strontium rhodium palladium germanide Sr₂Rh₃PdGe₄ in P4̄m2, No. 115 | BEEF-vdW | density of states within about 0.4 eV of the Fermi level: 0.622 states/eV per atom
B2 AlRu in Pm3̄m, No. 221 | HISS | density of states within about 0.4 eV of the Fermi level: 0.526 states/eV per atom
intermetallic Ru₅Sn₇ in I4mm, No. 107, Si-on-Sn substitution (site 3 of 3), substitution level 1/21 | r2SCAN+SOC | density of states within about 0.4 eV of the Fermi level: 0.657 states/eV per atom
Y7TaIr6Au2 in I4/mmm, middle pair | DFT (PBEsol) | density of states within about 0.4 eV of the Fermi level: 0.607 states/eV per atom
tin telluride SnTe₂ in C2/m, No. 12, Se-on-Te substitution, substitution level 1/16 | HSE03 | density of states within about 0.4 eV of the Fermi level: 0.520 states/eV per atom
intermetallic SrRhAuGa₂ in P4/nmm, No. 129, neutral vacancy on the Sr sublattice, 30-atom supercell | DFT (PBEsol) | density of states within about 0.4 eV of the Fermi level: 0.412 states/eV per atom
intermetallic NiAl₂Ru₂ in P4/m, No. 83 | MS-PBEl | density of states within about 0.4 eV of the Fermi level: 0.547 states/eV per atom
intermetallic MgLi₃ in Pm3̄m, No. 221, Al-on-Li substitution, substitution level 1/24 | SOGGA | density of states within about 0.4 eV of the Fermi level: 0.421 states/eV per atom
intermetallic V₂MoFe in Fm3̄m, No. 225, Ru-on-Fe substitution, substitution level 1/8 | vdW-DF2 | density of states within about 0.4 eV of the Fermi level: 0.849 states/eV per atom
intermetallic V₂MoCr in Fm3̄m, No. 225, Nb-on-Mo substitution, substitution level 1/8 | OFR2 | density of states within about 0.4 eV of the Fermi level: 1.082 states/eV per atom
Mg3Au2Zn4 in C2/m, Cd substituting for Zn (next to 2 Au, 6 Mg and 2 Zn), 1 in 16 | HSE12s | density of states within about 0.4 eV of the Fermi level: 0.226 states/eV per atom
zirconium tantalum carbide ZrTa₃C₄ in R3̄m, No. 166, neutral vacancy on the Zr sublattice, 32-atom supercell | DFT-LDA | density of states within about 0.4 eV of the Fermi level: 0.293 states/eV per atom